When tetragonal ordered CuS0.5Te0.5 [No. 99] is calculated with PBE+D3, the volume is 18.6 Å³ per atom.
When the (001) surface of ZrOS [P213] (8.5 Å film) is calculated with HSE06@PBE, the electron affinity is 2.27 eV.
We ran PET-OMat-S (machine-learned potential) on tetragonal Zn3InSe3S [No. 123] (remark: doubtful: the cell and its end members may not have kept one structure) and found that its energy of mixing from In4Se3S and Zn4Se3S in the Pm-3m structure is 1.598 meV/atom.
When orthorhombic CoFe [No. 65] is calculated with PBEsol, the lattice constant a is 2.789 Å, the lattice constant b is 3.998 Å, the lattice constant c is 3.957 Å, the density is 8.640 g/cm³, the mean distance to the nearest neighbour is 2.420 Å and the shortest distance between two atoms is 2.420 Å. In the lab, CoFe (phase not stated) shows a density of 8.3 g/cm³ (Permendur, nominal 50% Co).